compound, symmetry, method, remark, phonon energy below which half of the resistivity at 77 K lies [meV]
Ta₂Si, I4/mcm, r2SCAN, -, 14
HfGeS, P4/nmm, PBEsol + spin-orbit coupling, -, 14
Rh2Ge, Pnma, r2SCAN, -, 14
TaNb₂Mo₃, P4/mmm, PBEsol + spin-orbit coupling, -, 21
BaPt3Cu2, P6/mmm, PBEsol + spin-orbit coupling, -, 10
La₆Pd₁₃Zn₄, Im3̄m, r2SCAN, -, 9.5
SrAu₂Ga₂, P4/nmm, PBEsol + spin-orbit coupling, -, 4.7
LaBiS, P4/nmm, PBEsol + spin-orbit coupling, -, 11
YPt₂B₂C, I4/mmm, PBEsol + spin-orbit coupling, -, 9.7
Zr₄GaN₂, Cmcm, r2SCAN, -, 17
Zr₂GaC, R3̄m, r2SCAN, -, 8.7
Pd₂PtAg, Cmmm, PBEsol + spin-orbit coupling, -, 13
ErZn₁₂, I4/mmm, r2SCAN, -, 10
ordered NiGe₀.₇₅Si₀.₂₅, P2₁/m, PBEsol, -, 15
PrRu₃B₂, P6/mmm, r2SCAN, -, 12
NaCl-type ThP, -, PBEsol + spin-orbit coupling, -, 12
CsCl-type ScIr, -, PBEsol + spin-orbit coupling, -, 12
TaMoN, P4/nmm, r2SCAN, "Its bands change steeply within kT of the Fermi level, as in a semimetal, so the values depend strongly on where the functional puts the bands' edges", 15
η-AuSn₄, Ccce, PBEsol + spin-orbit coupling, -, 6.2
HfCuGe2, P4/nmm, r2SCAN, -, 15
Sc3Si5, Fdd2, r2SCAN, -, 16
SrPtSb, P6̄m2, r2SCAN, -, 7.1
Ru, P6₃/mmc, r2SCAN, -, 17
antiperovskite Ni₃CdN, -, r2SCAN, -, 10